First-principles data

1. non-crystalline 60HfO₂–40ZnO (mol%): r2SCAN with HSE06's shift (remark: a learned potential made the glass) calculated band gap energy by the Tauc method 4.68 eV, index of refraction (n) for 633 nm light 2.052
2. (B$_{2}$O$_{3}$)$_{0.65}$(Na$_{2}$O)$_{0.35}$ glass: r2SCAN with HSE06's shift (remark: a learned potential made the glass) calculated band gap energy by the Tauc method 6.59 eV, index of refraction (n) for 633 nm light 1.504
3. (In$_{2}$O$_{3}$)$_{0.293}$(SnO$_{2}$)$_{0.329}$(Ga$_{2}$O$_{3}$)$_{0.136}$(WO$_{3}$)$_{0.243}$ glass: r2SCAN with HSE06's shift (remark: a learned potential made the glass) calculated band gap energy by the Tauc method 3.31 eV, index of refraction (n) for 633 nm light 2.047
4. Al$_{0.8}$Si$_{0.2}$O$_{1.2}$N$_{0.26}$ glass: r2SCAN with HSE06's shift (remark: a learned potential made the glass) calculated band gap energy by the Tauc method 5.20 eV, index of refraction (n) for 633 nm light 1.736
5. In$_{15}$As$_{27}$S$_{58}$ glass (at.%): r2SCAN with HSE06's shift (remark: a learned potential made the glass; this method failed a lab check: Tauc gap, between like materials) calculated band gap energy by the Tauc method 1.97 eV
6. amorphous Ge28Ga23Te27Se22: r2SCAN with HSE06's shift (remark: a learned potential made the glass; this method failed a lab check: Tauc gap, between like materials) calculated band gap energy by the Tauc method 0.873 eV
7. (SiO$_{2}$)$_{0.649}$(CaO)$_{0.304}$(P$_{2}$O$_{5}$)$_{0.047}$ glass: r2SCAN with HSE06's shift (remark: a learned potential made the glass) calculated band gap energy by the Tauc method 6.81 eV, index of refraction (n) for 633 nm light 1.569
8. glassy SiMgOxNy (Si:Mg = 91:9, O:N = 23:77): r2SCAN with HSE06's shift (remark: a learned potential made the glass) calculated band gap energy by the Tauc method 4.87 eV, index of refraction (n) for 633 nm light 1.924
9. Al$_{0.81}$Y$_{0.19}$O$_{1.07}$N$_{0.29}$ glass: r2SCAN with HSE06's shift (remark: a learned potential made the glass) calculated band gap energy by the Tauc method 4.74 eV, index of refraction (n) for 633 nm light 1.844
10. amorphous Hf74Ge26 oxide: r2SCAN with HSE06's shift (remark: a learned potential made the glass) calculated band gap energy by the Tauc method 5.26 eV, index of refraction (n) for 633 nm light 2.022
11. (HfO$_{2}$)$_{0.624}$(SiO$_{2}$)$_{0.317}$(Al$_{2}$O$_{3}$)$_{0.058}$ glass: r2SCAN with HSE06's shift (remark: a learned potential made the glass) calculated band gap energy by the Tauc method 5.81 eV, index of refraction (n) for 633 nm light 1.836
12. (Nb$_{2}$O$_{5}$)$_{0.237}$(Ga$_{2}$O$_{3}$)$_{0.045}$(TeO$_{2}$)$_{0.718}$ glass: r2SCAN with HSE06's shift (remark: a learned potential made the glass) calculated band gap energy by the Tauc method 3.60 eV, index of refraction (n) for 633 nm light 2.163